Computed values

| Crystal | Space group | Functional | Formation enthalpy [eV per atom] |
|---|---|---|---|
| cubic Rh7FeMn4Si4 | #215 | PBEsol | -0.55 |